danburite (CaSi2B2O8)
functional: DD-r2SCANH
minimum direct energy gap less the fundamental gap with the dielectric-dependent hybrid DD-r²SCANH: 0.00 eV

AgInW2O8 in P2/c
functional: DD-r2SCANH with spin-orbit coupling
minimum direct energy gap less the fundamental gap with the dielectric-dependent hybrid DD-r²SCANH: 0.07 eV

ZnBe2Se3 in Cc
functional: DD-r2SCANH with spin-orbit coupling
minimum direct energy gap less the fundamental gap with the dielectric-dependent hybrid DD-r²SCANH: 0.42 eV

Cs2PtI6 in Fm-3m
functional: DD-r2SCANH with spin-orbit coupling
minimum direct energy gap less the fundamental gap with the dielectric-dependent hybrid DD-r²SCANH: 0.16 eV

NaAcN2H2 in Cm, #8
functional: DD-r2SCANH with spin-orbit coupling
minimum direct energy gap less the fundamental gap with the dielectric-dependent hybrid DD-r²SCANH: 0.31 eV

ThTe2 in P-3m1, #164
functional: DD-r2SCANH with spin-orbit coupling
minimum direct energy gap less the fundamental gap with the dielectric-dependent hybrid DD-r²SCANH: 0.22 eV

BeWO4N2 in P63mc
functional: DD-r2SCANH with spin-orbit coupling
minimum direct energy gap less the fundamental gap with the dielectric-dependent hybrid DD-r²SCANH: 0.02 eV

Ca10(O2)(PO4)6 in P1
functional: DD-r2SCANH
minimum direct energy gap less the fundamental gap with the dielectric-dependent hybrid DD-r²SCANH: 0.00 eV

CsScW2O8 in P-3m1, #164
functional: DD-r2SCANH with spin-orbit coupling
minimum direct energy gap less the fundamental gap with the dielectric-dependent hybrid DD-r²SCANH: 0.05 eV

alpha-NaAlO2
functional: DD-r2SCANH
minimum direct energy gap less the fundamental gap with the dielectric-dependent hybrid DD-r²SCANH: 0.00 eV

Na5TlO4 in Pbca
functional: DD-r2SCANH with spin-orbit coupling
minimum direct energy gap less the fundamental gap with the dielectric-dependent hybrid DD-r²SCANH: 0.00 eV

AgC4N3 in Ima2
functional: DD-r2SCANH with spin-orbit coupling
minimum direct energy gap less the fundamental gap with the dielectric-dependent hybrid DD-r²SCANH: 0.07 eV